Compound; Symmetry; System; Method; Strain perpendicular to the (0001) plane [%]
RuCo2PtSi8; R3m; -1% biaxial strain in the (0001) plane; PBE; 1.193